Compound	Space group	Method	Result
TaNbCrRu	P4mm	MACE-MPA-0 (machine-learned potential)	shear modulus (Hill average) 92.97 GPa; Young's modulus (Hill average) 248.1 GPa; elastic constant C11 426.1 GPa; elastic constant C12 160.2 GPa; elastic constant C13 164.0 GPa; elastic constant C33 420.5 GPa
CuInGeTe3Se	P1, #1	PET-OMAD-S (machine-learned potential)	shear modulus (Hill average) 17.35 GPa; Young's modulus (Hill average) 44.28 GPa; Poisson's ratio (Hill average) 0.276; longitudinal speed of sound in a polycrystal 3.068 km/s; transverse speed of sound in a polycrystal 1.706 km/s; elastic Debye temperature 185.5 K
AgCu5	P4/mmm	EAM (force field)	shear modulus (Hill average) 48.01 GPa; Young's modulus (Hill average) 129.4 GPa; elastic constant C11 236.7 GPa; elastic constant C12 81.95 GPa; elastic constant C13 124.4 GPa; elastic constant C33 154.4 GPa
TiNbP2	R3m	MACE-MPA-0 (machine-learned potential)	shear modulus (Hill average) 94.87 GPa; Young's modulus (Hill average) 232.2 GPa; elastic constant C11 228.4 GPa; elastic constant C12 56.29 GPa; elastic constant C13 110.3 GPa; elastic constant C33 279.2 GPa
TiNbSiC	P-3m1	PET-OMat-S (machine-learned potential)	shear modulus (Hill average) 105.8 GPa; Young's modulus (Hill average) 264.6 GPa; elastic constant C11 279.8 GPa; elastic constant C12 98.20 GPa; elastic constant C13 133.7 GPa; elastic constant C33 313.8 GPa
Hf2Zr2CN3	Pmmm	PET-OMAD-S (machine-learned potential)	shear modulus (Hill average) 152.0 GPa; Young's modulus (Hill average) 376.5 GPa; Poisson's ratio (Hill average) 0.239; longitudinal speed of sound in a polycrystal 6.510 km/s; transverse speed of sound in a polycrystal 3.814 km/s; elastic Debye temperature 553.1 K
MgLu2RhO6	R-3, #148	SevenNet-l3i5 (machine-learned potential)	shear modulus (Hill average) 53.83 GPa; Young's modulus (Hill average) 139.9 GPa; elastic constant C11 235.2 GPa; elastic constant C12 112.5 GPa; elastic constant C13 63.03 GPa; elastic constant C33 146.3 GPa
Hg2Zn2Se3Te	P-4m2	PET-OMat-S (machine-learned potential)	shear modulus (Hill average) 18.66 GPa; Young's modulus (Hill average) 49.26 GPa; elastic constant C11 74.70 GPa; elastic constant C12 23.60 GPa; elastic constant C13 38.18 GPa; elastic constant C33 62.13 GPa
MoCu2Au2	P-3m1, #164	EAM (force field)	shear modulus (Hill average) 29.21 GPa; Young's modulus (Hill average) 81.50 GPa; elastic constant C11 181.5 GPa; elastic constant C12 121.7 GPa; elastic constant C13 93.21 GPa; elastic constant C33 187.5 GPa
Rb2NaCdF6	Fm-3m, #225	PET-MAD-S 1.6 (machine-learned potential)	shear modulus (Hill average) 21.06 GPa; Young's modulus (Hill average) 53.57 GPa; elastic constant C11 75.17 GPa; elastic constant C12 21.09 GPa; elastic constant C44 17.81 GPa; Poisson's ratio (Hill average) 0.272
RhIr4Al5	P4/mmm, #123	PET-OMat-S (machine-learned potential)	shear modulus (Hill average) 102.3 GPa; Young's modulus (Hill average) 265.8 GPa; elastic constant C11 326.6 GPa; elastic constant C12 166.2 GPa; elastic constant C13 169.1 GPa; elastic constant C33 318.2 GPa
V3CoIr2	C2/m	MACE-MPA-0 (machine-learned potential)	shear modulus (Hill average) 97.42 GPa; Young's modulus (Hill average) 257.8 GPa; highest zone-centre vibration of the computed cell 238.2 cm⁻¹; Poisson's ratio (Hill average) 0.323; longitudinal speed of sound in a polycrystal 5.449 km/s; transverse speed of sound in a polycrystal 2.787 km/s